| crystal | space group | system | method | remark | surface energy [J m-2] |
|---|---|---|---|---|---|
| orthorhombic W$_5$Ag$_3$ | Immm | (100) face, 5.0 Å film | HSE06 | doubtful: it includes the strain energy of another functional's geometry | 2.33 |
| tetragonal Zr$_3$NbPd$_2$ | P4/mmm | (110) face, 9.5 Å film | PET-OMat-S (machine-learned potential) | - | 1.49 |